Simulation summary

When IrNb2Si2 [C2/m, monoclinic] is calculated with vdW-DF-C09, the electronic DOS in a window of about ±0.4 eV centered on the Fermi energy is 0.483 states/eV per atom.